First-principles data

CoIn2 in Fddd, (010) surface | r²SCAN+rVV10 | vacuum work function 4.16 eV
tetragonal Ta2Cu in I4/mmm, No. 139, (105)-oriented surface | r²SCAN | vacuum work function 4.14 eV
L1₂-ordered Pt3Ag, (221)-oriented surface | r²SCAN | vacuum work function 5.13 eV
tetragonal HoAu2Zn9 in I41/amd, No. 141, (110)-oriented surface | r²SCAN | vacuum work function 4.09 eV
orthorhombic Pd4SiSb in Pnma, No. 62, (001)-oriented surface | r²SCAN | vacuum work function 4.62 eV
cubic CsWN2 in Fd-3m, No. 227, (111)-oriented surface | r²SCAN | vacuum work function 1.74 eV
orthorhombic Mn3Al2B2 in Cmmm, No. 65, (061)-oriented surface | r²SCAN | vacuum work function 4.59 eV
SrPd4Si4 in I4/m, (110) surface | r²SCAN | vacuum work function 2.63 eV
tetragonal Sc2BiO in P4/nmm, No. 129, (001)-oriented surface | r²SCAN+rVV10 | vacuum work function 3.28 eV
tetragonal Sc11Ge10 in I4/mmm, No. 139, (101)-oriented surface | r²SCAN | vacuum work function 4.30 eV
hcp Hf in P63/mmc, (10-12) surface | r²SCAN | vacuum work function 3.65 eV; vs observed: Hf (P63/mmc): work function 3.53 eV (thermal work function, thermionic)
orthorhombic Y5Sn4 in Pnma, No. 62, (101)-oriented surface | r²SCAN | vacuum work function 3.85 eV